Simulation summary

1. glassy Sn33.33O66.67, missing Sn atom (V_Sn), site-to-site average: DFT-HSE06 (remark: this method failed its lab check; a learned potential made the glass) (3-/4-) transition level above the valence band 2.08 eV, (3-/4-) transition level below the conduction band 0.23 eV
2. glassy Zr18.18Al18.18O63.64, Al-site Nb (Nb_Al), site-to-site average: DFT-HSE06 (remark: this method failed its lab check; a learned potential made the glass) (+/-) transition level above the valence band 4.31 eV, (+/-) transition level below the conduction band 0.96 eV
3. glassy Hf33.33O66.67, Zn interstitial (Zn_i), site-to-site average: DFT-r2SCAN (remark: the same calculation in HSE06 failed its lab check; a learned potential made the glass) (2+/+) double donor level above the valence band 3.53 eV, (+/0) donor level above the valence band 2.54 eV, (2+/0) transition level above the valence band 3.03 eV
4. amorphous TiO2, Br on O's site, mean over sites: DFT-r2SCAN (remark: the same calculation in HSE06 failed its lab check; a learned potential made the glass) (+/0) donor level above the valence band 2.78 eV, (0/-) acceptor level above the valence band 2.94 eV, (+/-) transition level above the valence band 2.87 eV
5. glassy Al40O60, Al-site Li (Li_Al), site-to-site average: DFT-HSE06 (remark: this method failed its lab check; a learned potential made the glass) (0/-) acceptor level above the valence band 1.64 eV, (0/-) acceptor level below the conduction band 3.82 eV, (-/2-) double acceptor level above the valence band 1.65 eV, (-/2-) double acceptor level below the conduction band 3.81 eV, (0/2-) transition level above the valence band 1.65 eV, (0/2-) transition level below the conduction band 3.82 eV
6. glassy Si33.33O66.67, electrons trapped by the film itself, site-to-site average: DFT-HSE06 (remark: this method failed its lab check; a learned potential made the glass; HSE06 spreads holes too much in silica; often metastable) (0/-) acceptor level above the valence band 7.68 eV, (0/-) acceptor level below the conduction band -0.19 eV
7. indium-gallium-zinc-oxygen glass (14.3 at.% In, 14.3 at.% Ga, 14.3 at.% Zn and 57.1 at.% O), Al<sub>i</sub>, site-averaged: DFT-r2SCAN (remark: the same calculation in HSE06 failed its lab check; a learned potential made the glass; only 1 of 6 sites gave a value) (3+/2+) triple donor level above the valence band 1.72 eV, (2+/+) double donor level above the valence band 1.19 eV, (3+/+) transition level above the valence band 1.46 eV
8. glassy Si42.86N57.14, N-site H (H_N), site-to-site average: DFT-HSE06 (remark: this method failed its lab check in oxides; a learned potential made the glass; the carrier often lies away from the defect) (0/-) acceptor level above the valence band 3.24 eV, (0/-) acceptor level below the conduction band 0.97 eV